First-principles data

Task: estimate the GGA-PBEsol result for Ni5Zn (space group Cmmm, #65).
Answer: volume 10.7 Å³/atom

Q: What does PET-MAD-S 1.6 (machine-learned potential) give for Cd6SSe4Te (space group C2/m, #12)?
A: The bulk modulus is 62 GPa.

Q: What does SevenNet-0 (machine-learned potential) give for Li2YbYF8 (space group I-4)?
A: The volume is 12.3 Å³/atom.

Q: What does r²SCAN give for Ba2BiHg2OP (space group Cm, #8) (remark: doubtful: the cells may differ in a second way, such as a distortion that only some of them made, so their differences needn't come from the stated change)?
A: The density of states within about 0.2 eV of the Fermi level is 0.056 states/eV per atom.

Q: What does HSE give for In2MoO6 (space group I-42m, #121)?
A: The calculated band gap is 3.54 eV.

Task: estimate the HSE result for O8Ti3W (space group Immm, #71) (+2.4% biaxial strain in the (001) plane).
Answer: net moment 0.17 μB/atom

Task: estimate the r²SCAN result for Hg3Se4Te2Zn3 (space group P3m1, #156) (+1% biaxial strain in the (0001) plane).
Answer: strain normal to the (0001) plane -0.764 %

Task: estimate the PET-OMAD-S (machine-learned potential) result for SeSiTi (space group P4/nmm, #129).
Answer: volume 15.7 Å³/atom

Q: What does EV93 give for Ga2In2SSe3 (space group Pm, #6) (-1.2% biaxial strain in the (001) plane)?
A: The hole mass (harmonic mean over directions) is 0.446 m_e.

Task: estimate the r²SCAN result for BaCaNbO6Sc (space group R3, #146).
Answer: hole mass (harmonic mean over directions) 3.249 m_e

Q: What does HSE give for Mg3Se2Te (space group P3m1, #156)?
A: The volume is 28.6 Å³/atom.

Task: estimate the MACE-MPA-0 (machine-learned potential) result for MgPt2 (space group Fd-3m, #227).
Answer: shear modulus (Hill average) 52.07 GPa, Young's modulus (Hill average) 140.1 GPa, elastic constant C11 193.9 GPa, elastic constant C12 128.6 GPa, elastic constant C44 71.23 GPa and Poisson's ratio (Hill average) 0.345

Task: estimate the r²SCAN result for As2CaCu2Mg (space group P-3m1, #164) (on the lattice of CaMgCu2P2).
Answer: reflectance at 589 nm 43.18 %, refractive index at 589 nm 4.446, extinction coefficient at 589 nm 1.281, refractive index at 193 nm 1.589 and extinction coefficient at 193 nm 1.983

Task: estimate the WC+SOC result for Si4TaTi2Zr (space group Pmmm, #47).
Answer: density of states within about 0.2 eV of the Fermi level 0.557 states/eV per atom

Q: What does HSE give for AgInSn (space group F-43m, #216)?
A: The density of states within about 0.2 eV of the Fermi level is 0.341 states/eV per atom and the mean Fermi velocity is 13.51 10⁵ m/s.

Q: What does PET-MAD-S 1.6 (machine-learned potential) give for La4TaAs2Te (space group P2/m) (remark: without LO-TO splitting)?
A: The top optical phonon is 160 cm-1.

Task: estimate the GGA-PBEsol result for AgCu2Ga4Ir (space group P3m1, #156) (on the lattice of IrAgCu2Al4).
Answer: density of states within about 0.2 eV of the Fermi level 0.225 states/eV per atom

Task: estimate the LDA result for AgAl2Cu2Ni3 (space group Pmmm, #47) (on the lattice of Pt3AgCu2Al2).
Answer: calculated band gap 0.00 eV

Q: What does r²SCAN give for BaCu2O3 (space group Cmmm, #65)?
A: The longest distance from Ba to its first shell of neighbours is 2.802 Å.

Q: What does rev-vdW-DF2 give for S2SnSr (space group Amm2, #38) (remark: doubtful: the gap is so narrow that the bands may be inverted)?
A: The hole mass (harmonic mean over directions) is 0.196 m_e.

Q: What does GGA-PBEsol give for Ca2CrP3 (space group P-1, #2)?
A: The volume is 19.2 Å³/atom.

Task: estimate the SCAN result for Al2LuO6Y (space group P-3m1, #164).
Answer: median energy of the optical transitions 11.08 eV

Q: What does r²SCAN-L give for InN2PbTi4 (space group P-6m2, #187)?
A: The density of states within about 0.2 eV of the Fermi level is 0.665 states/eV per atom.

Task: estimate the r²SCAN result for PdSi2Ti (space group P4/mmm, #123).
Answer: calculated band gap 0.00 eV

Task: estimate the GGA-PBEsol result for HgMoO4 (space group P2/c, #13).
Answer: onset of strong absorption (10 per μm) 2.399 eV, refractive index at 589 nm 3.300, extinction coefficient at 589 nm 0.183, refractive index at 193 nm 1.750 and extinction coefficient at 193 nm 1.075

Q: What does GGA-PBEsol give for CaCu2Ga (space group R-3m, #166)?
A: The density of states within about 0.2 eV of the Fermi level is 0.429 states/eV per atom, the mean Fermi velocity is 7.201 10⁵ m/s, the shear modulus (Hill average) is 33.57 GPa, the Young's modulus (Hill average) is 85.44 GPa, the elastic constant C11 is 168.4 GPa and the elastic constant C12 is 58.32 GPa.

Task: estimate the r²SCAN result for Mo2S2Se2Te2W (space group P3m1, #156) (P3m1 order with 4% unlike pairs) (remark: doubtful: it includes the strain energy of another functional's geometry).
Answer: energy relative to the P3m1 order with 0% unlike pairs -1.226 meV/atom

Task: estimate the MACE-MPA-0 (machine-learned potential) result for AlCoMn2 (space group F-43m, #216).
Answer: energy of formation -0.25 eV/atom

Q: What does LDA give for a free-standing 2D crystal of Br2Cd (-1% uniaxial strain in its plane, at right angles to a shortest lattice vector)?
A: The electron affinity is 4.09 eV.

Task: estimate the r²SCAN result for Co2GaIr2Ti2Zn (space group P-4m2, #115).
Answer: lattice constant a 4.240 Å, lattice constant c 5.960 Å, density 11.36 g/cm³ and mean distance to the nearest neighbour 2.585 Å

Q: What does HSE give for Cd3SeTe3Zn (space group R3m, #160) (remark: doubtful: it includes the strain energy of another functional's geometry)?
A: The energy of formation is -0.59 eV/atom.

Task: estimate the EAM (force field) result for Zr5MoCu2 (space group I4/mmm) (remark: doubtful: it relaxed to a cell whose proportions differ from the given one's by over 8%).
Answer: shear modulus (Hill average) 36.99 GPa, Young's modulus (Hill average) 101.3 GPa, elastic constant C11 197.7 GPa, elastic constant C12 74.03 GPa, elastic constant C13 125.2 GPa and elastic constant C33 130.5 GPa